Computed values

crystal  case  functional  remark  result
reduced-density amorphous InGaZnO4 (ρ = 5.24 g cm⁻³)  O atom (neighbours Zn at 1.85 Å (which has 3 O), Ga at 1.90 Å (5 O), Ga at 1.95 Å (4 O); 3.53 Å from the defect) at an O vacancy (charge 0; the missing O was bonded to 1 In, 1 Ga and 1 Zn; nearest metals Ga at 1.5 Å, In at 1.9 Å, Zn at 3.0 Å, Zn at 3.4 Å and Zn at 3.7 Å)  r2SCAN with a full core hole  such values missed their lab check; a learned potential made the glass  shift of the onset of the O K-edge absorption (relative to the same atom without the defect) -0.14 eV; shift of the centroid of the O K-edge absorption (relative to the same atom without the defect) 0.23 eV
SrCeO3 crystallized in a perovskite lattice  stress-free, space group Pnma, pseudocubic axes a ≤ b ≤ c  r2SCAN+rVV10  not checked against measurements  mean bond angle at the anions that join octahedra 144.9 degrees; largest deviation of a cell angle from 90° 1.6 degrees
α-cristobalite SiO2(101) with 4.9 single silanols per nm²  reaction O-Si(nPr)(OMe)2* + H2O + H2O → O-Si(nPr)(OH)(OMe)* + MeOH + H2O (co-reactant's ligand exchange; following O-H* + Si(nPr)(OMe)3 → O-Si(nPr)(OMe)2* + MeOH; the grafted Si is bonded to one O of the surface), 1.63 nm² cell  r2SCAN+rVV10  not checked against measurements  co-adsorption energy of both molecules before reaction (negative if bound) -1.25 eV; reaction energy (from the separated reactants to the separated products) 0.05 eV; reaction energy (from the separated reactants to the separated products, at the best site found) -0.04 eV; reaction energy (from the separated reactants to the adsorbed products, before desorption) -1.04 eV; desorption energy of both gaseous products 1.09 eV
H2S adsorbed at the bare (0001) face of β-Si3N4  coverage 0.67 per nm², reacted: split into SH (on Si) and H (on N), 1 S-H bond opened  ωB97M-V//r2SCAN+rVV10  not checked against measurements; the surface is metastable, as it has a lower form; other products may be lower  reactive adsorption energy from the gas (negative if exothermic) -3.30 eV